{"compound": "Sr2SnO4", "space_group": "P42/ncm", "method": "DFT (r2SCAN)", "upper limit of the phonon spectrum [cm⁻¹]": 761, "centroid of the phonon DOS [cm⁻¹]": 286, "Debye temp. (from avg. phonon frequency) [K]": 548, "width of the widest forbidden frequency range between phonon bands [cm⁻¹]": 65, "zero-point energy correction [meV per atom]": 53.2, "isochoric specific heat capacity (298 K) [kJ/(kg K)]": 0.405}
{"compound": "PbZrO4", "space_group": "I41md", "system": "300 K", "method": "DFT (r2SCAN)", "heat-carrier mean free path (median) [nm]": 34, "median phonon group velocity (heat-carrying modes) [km/s]": 2.7, "thermal-conductivity-weighted median phonon lifetime [ps]": 11}
{"compound": "Sr2Ca2As2O", "space_group": "I4/mmm", "method": "r²SCAN+rVV10", "√⟨u_c²⟩ of O at 298 K [Å]": 0.116, "rms thermal displacement of O atoms normal to the c axis at 298 K [Å]": 0.075}
{"compound": "Pt2Ge3", "space_group": "Pnma", "method": "r²SCAN with spin–orbit coupling", "remark": "The undoped crystal's own electrons and holes change the coefficient by 10 μV/K or more up to 10²¹ per cm³ at 300 K, up to 10²¹ at 600 K and up to 10²¹ at 900 K, and the second set's often at heavier doping and lower temperature too. Those values, of which some even have their sign reversed, hang on the overlap, and on giving electrons and holes the same relaxation time", "300 K intrinsic carrier concentration [cm⁻³]": 5e+21, "600 K intrinsic carrier concentration [cm⁻³]": 5e+21, "900 K intrinsic carrier concentration [cm⁻³]": 5.1e+21}
{"compound": "cubic antiperovskite Na3OCl", "system": "holes in the valence band", "method": "HSE06 with spin–orbit coupling", "remark": "The holes are so heavy that they may hop rather than move in bands, which the calculation assumes", "Seebeck coefficient at 300 K and a carrier concentration of 1e+18 cm⁻³ [μV/K]": 791, "Seebeck coefficient at 300 K and a carrier concentration of 1e+19 cm⁻³ [μV/K]": 593, "Seebeck coefficient at 300 K and a carrier concentration of 1e+20 cm⁻³ [μV/K]": 398, "Seebeck coefficient at 300 K and a carrier concentration of 1e+21 cm⁻³ [μV/K]": 220}
{"compound": "Ca2AlTaO6", "space_group": "P21/c", "method": "DFT (r2SCAN)", "strongest IR peak position [cm⁻¹]": 273, "IR intensity of the most intense mode [km/mol]": 1349, "sum of infrared (IR) band intensities [km/mol]": 10553, "wavenumber of the highest-lying longitudinal polar phonon [cm⁻¹]": 793}
{"compound": "LaCuMnSe3", "space_group": "P21/m", "method": "DFT (r2SCAN)", "square root of the a-axis mean-square displacement of La at 298 K [Å]": 0.100, "rms displacement u_rms of La along [010] at T = 298 K [Å]": 0.079, "√⟨u_c²⟩ of La at 298 K [Å]": 0.096, "square root of the a-axis mean-square displacement of Cu at 298 K [Å]": 0.133, "rms displacement u_rms of Cu along [010] at T = 298 K [Å]": 0.119, "√⟨u_c²⟩ of Cu at 298 K [Å]": 0.108}
{"compound": "C7H5NO5Sr", "space_group": "P-1", "system": "electrons as charge carriers", "method": "r²SCAN with spin–orbit coupling", "remark": "The electrons are so heavy that they may hop rather than move in bands, which the calculation assumes", "Seebeck coefficient at 600 K and a carrier concentration of 1e+18 cm⁻³ [μV/K]": -767, "Seebeck coefficient at 600 K and a carrier concentration of 1e+19 cm⁻³ [μV/K]": -569, "Seebeck coefficient at 600 K and a carrier concentration of 1e+20 cm⁻³ [μV/K]": -370, "Seebeck coefficient at 600 K and a carrier concentration of 1e+21 cm⁻³ [μV/K]": -168}
{"compound": "LaMg3Sb3", "space_group": "R-3", "method": "r²SCAN with spin–orbit coupling", "remark": "The undoped crystal's own electrons and holes change the coefficient by 10 μV/K or more up to 10¹⁸ per cm³ at 900 K, and the second set's often at heavier doping and lower temperature too. Those values hang on the gap, and on giving electrons and holes the same relaxation time. r2SCAN usually makes a gap too narrow. HSE06 gives these bands a gap of 0.97 eV", "600 K intrinsic carrier concentration [cm⁻³]": 1.3e+16, "900 K intrinsic carrier concentration [cm⁻³]": 4.9e+17}
{"compound": "Na2GeO3", "space_group": "Cmc21", "system": "300 K", "method": "DFT (r2SCAN)", "lattice thermal conductivity along the a axis [W/mK]": 4.3, "lattice thermal conductivity along the b axis [W/mK]": 4.5, "phonon thermal conductivity parallel to c [W/mK]": 6.2}
{"compound": "Tb2OSeF2", "space_group": "P63/m", "system": "600 K", "method": "DFT (r2SCAN)", "a-axis κph within one 100 nm crystallite [W/mK]": 1.0, "lattice thermal conductivity along the b axis within a single 100 nm grain [W/mK]": 1.0, "c-axis κph within one 100 nm crystallite [W/mK]": 2.7}
{"compound": "InSiTe3", "space_group": "P-31m", "system": "300 K", "method": "r²SCAN+rVV10", "cutoff frequency for 50% of the phonon heat transport [cm⁻¹]": 27, "cutoff frequency for 90% of the phonon heat transport [cm⁻¹]": 61}
{"compound": "BaAg2SiSe3S", "space_group": "P1", "method": "r²SCAN and r²SCAN+rVV10", "remark": "signs depend on the cell's orientation", "r41 Pockels coefficient [pm/V]": -0.40, "r42 Pockels coefficient [pm/V]": 0.39, "r23 Pockels coefficient [pm/V]": 0.38, "r63 Pockels coefficient [pm/V]": -0.34, "r52 Pockels coefficient [pm/V]": 0.26, "r51 Pockels coefficient [pm/V]": -0.25}
{"compound": "Mn2(SO4)(OH)2", "space_group": "C2/c", "method": "r²SCAN+U", "isochoric specific heat capacity (298 K) [kJ/(kg K)]": 0.717}
{"compound": "Cs2RuO4", "space_group": "Pnma", "method": "hybrid DFT (HSE06)", "clamped-ion dielectric permittivity ε(∞)": 2.88, "refractive index": 1.70, "optical birefringence": 0.020, "reflectivity below the band gap": 0.067, "electronic polarizability [Å³ per formula unit]": 14.6}
{"compound": "Fe2(PO4)3", "space_group": "R-3c", "method": "r²SCAN+U", "centroid of the Fe-projected phonon DOS [cm⁻¹]": 202, "centroid of the P-projected phonon DOS [cm⁻¹]": 517, "centroid of the O-projected phonon DOS [cm⁻¹]": 451}
{"compound": "CaAlO(BO3)", "space_group": "Ccc2", "method": "DFT (r2SCAN)", "remark": "signs depend on the cell's orientation", "piezoelectric constant d15 [pC/N]": 0.7, "piezoelectric constant d24 [pC/N]": 7.0, "piezoelectric constant d31 [pC/N]": 0.6, "piezoelectric constant d32 [pC/N]": 4.9, "piezoelectric constant d33 [pC/N]": -2.0}
{"compound": "MgNbVO6", "space_group": "P42nm", "method": "DFT (r2SCAN)", "average electronic dielectric constant": 7.17}
{"compound": "A-site-ordered perovskite NaCu3Ru4O12", "method": "DFT (r2SCAN)", "net magnetic moment μ [Bohr magnetons per atom]": 0.30}
{"compound": "Hf7TiO16", "space_group": "P1", "method": "DFT (r2SCAN)", "remark": "signs depend on the cell's orientation", "piezoelectric constant d21 [pC/N]": 0.4, "piezoelectric constant d22 [pC/N]": 6.8, "piezoelectric constant d23 [pC/N]": 14.4, "piezoelectric constant d24 [pC/N]": 14.2, "piezoelectric constant d25 [pC/N]": -11.2, "piezoelectric constant d26 [pC/N]": -1.0}
{"compound": "BiP4O12", "space_group": "C2/c", "method": "DFT (r2SCAN)", "square root of the a-axis mean-square displacement of O at 298 K [Å]": 0.105, "rms displacement u_rms of O along [010] at T = 298 K [Å]": 0.103, "√⟨u_c²⟩ of O at 298 K [Å]": 0.114}
{"compound": "Sr3LaP3", "space_group": "P213", "method": "r²SCAN+rVV10", "isochoric specific heat capacity (298 K) [kJ/(kg K)]": 0.335}
{"compound": "skutterudite RhP3", "system": "holes in the valence band", "method": "r²SCAN with spin–orbit coupling", "remark": "The undoped crystal's own electrons and holes change the coefficient by 10 μV/K or more up to 10²⁰ per cm³ at 300 K, up to 10²⁰ at 600 K and up to 10²⁰ at 900 K, and the second set's often at heavier doping and lower temperature too. Those values, of which some even have their sign reversed, hang on the overlap, and on giving electrons and holes the same relaxation time. r2SCAN can close a real gap. HSE06 gives these bands no gap", "Seebeck coefficient at 900 K and a carrier concentration of 1e+18 cm⁻³ [μV/K]": -13, "Seebeck coefficient at 900 K and a carrier concentration of 1e+19 cm⁻³ [μV/K]": -11, "Seebeck coefficient at 900 K and a carrier concentration of 1e+20 cm⁻³ [μV/K]": 10}
{"compound": "Sr6Al7O16", "space_group": "I-43d", "method": "DFT (r2SCAN)", "remark": "may be too low, without LO-TO splitting", "upper limit of the phonon spectrum [cm⁻¹]": 893}